First-principles data

We ran r2SCAN on CuIrGeS4 [Imma] and found that its atomic volume is 17.4 A^3/atom. We ran SevenNet-l3i5 (machine-learned potential) on Ru$_{3}$WTi$_{4}$ [P4/mmm] and found that its frequency of the lowest Γ-point optical mode (negative values denote imaginary frequencies) is 52.14 cm⁻¹. We ran r2SCAN+D3(BJ)-ATM on Nb2VAu9 [P-3m1] and found that its atomic volume is 17.6 A^3/atom. When CsCdTlCl6 [P312] is calculated with optB88-vdW (remark: doubtful), the directionally averaged hole effective mass (harmonic mean) is 4.098 m0. We ran SCAN on PbSiGe$_{4}$ [Cc] (remark: doubtful: it includes the strain energy of another functional's geometry) and found that its ΔH$_{f}$ is 0.11 eV per atom. We ran PBEsol on SnCdAg$_{2}$Te$_{4}$ [I$\bar{4}$2m] and found that its elastic constant C$_{44}$ is 19.19 GPa, its Poisson's ratio (Voigt–Reuss–Hill average) is 0.363, its longitudinal sound velocity v$_{l}$ (polycrystalline) is 3.213 km/s, its transverse elastic wave velocity in the polycrystal is 1.488 km/s and its Debye temperature derived from elastic moduli is 155.9 K. When HfAu$_{3}$NaTe$_{4}$ [P$\bar{4}$3m] is calculated with SevenNet-l3i5 (machine-learned potential), the atomic volume is 32.6 A^3/atom. We ran TM on Sc2GeSe4 [Fd-3m] and found that its calculated lowest direct band-gap energy E$_{dir}$ is 0.874 eV.